Calculated properties

Within rVV10, C₁₄H₄Te₁₂ [P2₁, no. 4] is found to have a volume of 22 Å3/atom.